Within r²SCAN on HSE06 geometries, a lutetium–copper defect pair (Lu_Hf–Cuᵢ) in m-HfO₂ (charge -1, spin 1/2, about C1 symmetry, nucleus: O with 1 Cu at 1.96 Å, 2 Hf at 2.07 to 2.11 Å and 1 Lu at 2.22 Å, 1.96 Å from the atom with the most spin) (remark: this charge is never the stable one) is found to have a ¹⁷O CQ of -2.55 MHz and an integrated spin magnetization in the atom's Voronoi volume of 0.076 electrons.

Be on Si's site in α-quartz SiO2 (P3221) (charge -1, spin 1/2, about C1 symmetry, nucleus: O with 2 Si at 1.61 to 1.62 Å, 2.66 Å from the atom with the most spin) was studied in HSE06, where its ¹⁷O principal hyperfine coupling constant (smallest in magnitude) equals -5.63 MHz, its principal component of A(¹⁷O) with the second-largest magnitude equals -5.85 MHz, its largest-magnitude principal value of the ¹⁷O hyperfine tensor equals -11.8 MHz and its core spin-polarisation contribution to A_iso(¹⁷O) equals 1.38 MHz.